Simulation summary

amorphous SiO2 surface model (OH coverage = 4.1 nm⁻²), band of the antisymmetric deformation of CH3 bonded to N (the lower in wavenumber of 2 such; 2 modes per cell) at the reacting site after the step O-H* + O-Hf(NEtMe)3* → (O)2Hf(NEtMe)2* + HNEtMe (earlier: Hf(NEtMe)4 binds at O-H and loses NEtMe as HNEtMe), 1.5 nm² cell
functional: DFT (PBEsol)
remark: not checked against measurements; one small patch, and a learned potential made the glass; the product may have lower forms; rough, from few k-points
IR intensity per cell summed over both in-plane directions: 23 km/mol

elementary step *Al(N(CH3)2)2Cl → *Al(N(CH3)2)2 + *Cl over the Al-terminated Al3Ti (110) facet
functional: harmonic transition-state theory on optB88-vdW//rev-vdW-DF2
remark: the same calculation in rev-vdW-DF2 missed its lab check on barriers
log₁₀ of the forward rate constant kf (s⁻¹) at 200 °C: 8.5
log₁₀ of the forward rate constant kf (s⁻¹) at 300 °C: 9.3
log₁₀ of the forward rate constant kf (s⁻¹) at 400 °C: 9.8
log10(k_rev/s⁻¹) at 300 °C, per site at unit coverages: 11.4
log10 of the fraction of gas-phase collisions with the surface that lead to reaction at 300 °C: 0.0

gas-phase reaction cod → cyclo[CH2CHCHCH2CHCHCHCH] + H2, cod: 1,5-cyclooctadiene
functional: r2SCAN-D4//PBE0-D3(BJ)
remark: the same calculation in ωB97M-V missed its lab check on main-group barriers
activation enthalpy at 298 K (one step): 249.1 kJ/mol

two CsCl-type IrAl(110) crystals separated by 7 atomic planes of rock-salt TiN(111) with N termination, listed from the bottom up, matched at 6:10:6 surface cells, strained by up to 1.3%, each crystal's close-packed rows turned from the last one's by 19° then 19°
functional: RPBE
remark: the same calculation in r2SCAN missed its lab check; an idealized interface
work of adhesion between TiN and upper IrAl: 1.27 J/m²

2H-tungsten(IV) sulfide, As-on-W substitution (AsW), with the pure elements as reservoirs
functional: rev-vdW-DF2 with HSE06 band edges
remark: not checked against measurements
defect formation energy with EF halfway between the VBM and CBM: 4.82 eV
most stable charge state with the Fermi level at midgap: -1 e

cobalt monoaluminide (CoAl) (Pm-3m), self-supporting film (orientation (110), thickness 1.2 nm), 6 atomic layers, with 8.9 O atoms/nm² adsorbed in an ordered layer on the top face, 300 K, current along [001]
functional: RPBE on rescaled PBEsol geometries
remark: not checked against measurements
ballistic Landauer conductance per width: 10.7 G₀/nm
ballistic conductance per unit cross-sectional area: 0.682 ×10¹⁵ S/m²
(G_bal/A)/(G_bal/A)_bulk: 1.46
σ/σ_bulk (same constant τ): 0.976
G_bal/G_bal,clean along the same crystal direction: 1.05

a-Si3N4 slab terminated by NH2 (4.3 nm⁻²) and NH (4.3 nm⁻²), dimethylbis(methylcyclopentadienyl)hafnium adsorbed, 2.33 nm² cell
functional: optB88-vdW//r2SCAN+rVV10
remark: not checked against measurements; one patch of a glass that a learned potential made; the slab has a lower form
molecular ΔE_ads (negative for binding): -1.00 eV

the first transition state in the aqueous cleavage of the Si-O bond of Si(OH)2F-OSiH3 (a cluster model of SiO2) by water (helped by HF), 3 further explicit waters, etchant at 1 mol/L, associative path; at this point: Si-O forms and H transfer
functional: B3LYP-D4/C-PCM
distance between the central Si and the leaving O: 1.651 Å
magnitude of the imaginary frequency ν‡: 546 1/cm
length of the partially formed Si-O bond: 1.948 Å
bond angle between the attacking and departing groups: 84 degrees